Compound; Space group; System; Theory; Remark; Result
monoclinic ScTaO4; P21, No. 4; using the YTaO4 cell parameters; DFT-LDA; doubtful; orientationally averaged effective hole mass (harmonic average) 3.040 m₀
trigonal Cd2ZnS2Se; P3m1, No. 156; +0.75% (0001) biaxial strain; GLLB-SC; -; orientationally averaged effective hole mass (harmonic average) 0.429 m₀
monoclinic ordered Ga0.4Al0.6Sb; Cm, No. 8; (001) plane strained biaxially by -4.5%, remaining dimensions unchanged; GLLB-SC; -; orientationally averaged effective hole mass (harmonic average) 0.175 m₀
orthorhombic ordered Al0.5Ga0.5As0.5P0.5; Pmm2, No. 25; +2.4% (010) biaxial strain; r2SCAN meta-GGA; -; "orientationally averaged effective hole mass (harmonic average) 0.240 m₀; strain energy per atom 13.45 meV atom⁻¹; average in-plane normal stress (+ tensile, − compressive) 4.036 GPa"